Task: estimate the r²SCAN-D4//ωB97X-D3(BJ) result for the gas-phase dissociative ionization e⁻ + RhCp(CO) → RhCp + CO⁺ + 2 e⁻ (remark: not checked against measurements; a ground state's spin is unsure).
Answer: thermodynamic energy threshold E_thr at 0 K 16.16 eV

Q: What does ωB97M-V//ωB97X-D3(BJ) give for the gas-phase dissociative electron attachment e⁻ + Ir(iPr-amd)(CO)2 → Ir(CO)2⁻ + iPr-amd (iPr-amd: N,N'-diisopropylacetamidinato) (remark: not checked against measurements)?
A: The thermodynamic energy threshold E_thr at 0 K is 2.74 eV.

Task: estimate the B2GP-PLYP-D3(BJ)//ωB97X-D3(BJ) result for the gas-phase dissociative ionization e⁻ + TiMeCl → TiCl⁺ + CH3 + 2 e⁻ (remark: not checked against measurements).
Answer: thermodynamic energy threshold E_thr at 0 K 9.66 eV

Q: What does B2GP-PLYP-D3(BJ)//ωB97X-D3(BJ) give for the gas-phase ion-pair formation e⁻ + MgMe(OH) → MgMe⁺ + OH⁻ + e⁻ (remark: not checked against measurements)?
A: The thermodynamic energy threshold E_thr at 0 K is 9.57 eV.

Task: estimate the PBE0-D3(BJ)//ωB97X-D3(BJ) result for the gas-phase dissociative ionization e⁻ + ZrCpCl → ZrCl⁺ + Cp + 2 e⁻ (remark: not checked against measurements).
Answer: thermodynamic energy threshold E_thr at 0 K 11.53 eV

Q: What does CCSD(T)//ωB97X-D3(BJ) give for the gas-phase DEA reaction FeO(OH)₂ + e⁻ → Fe(OH)₂⁻ + O (remark: not checked against measurements; some of this molecule's thresholds have a large triples correction; spin-contaminated)?
A: The thermodynamic energy threshold E_thr at 0 K is 2.01 eV.

Q: What does PBE0-D3(BJ)//ωB97X-D3(BJ) give for the gas-phase ion-pair formation e⁻ + SiCl(NHMe) → SiCl⁻ + NHMe⁺ (rearranged) + e⁻ (remark: not checked against measurements)?
A: The thermodynamic energy threshold E_thr at 0 K is 8.94 eV.

Task: estimate the CCSD(T)//ωB97X-D3(BJ) result for the gas-phase dissociative ionization e⁻ + SnH2Et → SnH2⁺ (as loosely held pieces) + C2H5 + 2 e⁻ (remark: not checked against measurements).
Answer: thermodynamic energy threshold E_thr at 0 K 9.30 eV

Q: What does CCSD(T)//ωB97X-D3(BJ) give for the gas-phase dissociative ionization e⁻ + SiMe3(NHSiMe3) → SiMe2(NHSiMe3) + CH3⁺ + 2 e⁻ (remark: not checked against measurements)?
A: The thermodynamic energy threshold E_thr at 0 K is 13.74 eV.

Q: What does CCSD(T)//ωB97X-D3(BJ) give for the gas-phase dissociative ionization e⁻ + AgI → Ag + I⁺ + 2 e⁻ (remark: not checked against measurements; includes a large, rough spin-orbit shift)?
A: The thermodynamic energy threshold E_thr at 0 K is 12.61 eV.

Task: estimate the PBE0-D3(BJ)//ωB97X-D3(BJ) result for the WClBr₂ + Br⁺ + 2e⁻ channel in the electron ionization of gas-phase WClBr₃ (remark: not checked against measurements).
Answer: thermodynamic energy threshold E_thr at 0 K 15.04 eV

Task: estimate the PBE0-D3(BJ)//ωB97X-D3(BJ) result for the electron-impact fragmentation of CF₃OCHF₂ gas into the cation CHF₂OCF₂⁺ and the atomic anion F⁻ (parent molecule: difluoromethyl trifluoromethyl ether) (remark: not checked against measurements).
Answer: thermodynamic energy threshold E_thr at 0 K 9.90 eV